r²SCAN predicts that CsTaWO6 (Ima2) has a formation energy from the elements of -2.73 eV/atom. r²SCAN predicts that Pb2HfO4 (P21/c) has a formation energy from the elements of -2.29 eV/atom. r2SCAN+rVV10 gives ScHSe (P-6m2) a formation energy from the elements of -1.45 eV/atom. r²SCAN predicts that ScIrH3 (Cmcm) has a formation energy from the elements of -0.65 eV/atom. r²SCAN gives Sr2AsBr (R-3m) a formation energy from the elements of -1.85 eV/atom. r²SCAN predicts that Ti2W4Tc (Amm2) has a formation energy from the elements of -0.19 eV/atom. r2SCAN+rVV10 gives K2PtAt6 (I4/mmm) a formation energy from the elements of -0.69 eV/atom. r2SCAN+rVV10 gives Ag3SeBr (R3m) a formation energy from the elements of -0.17 eV/atom.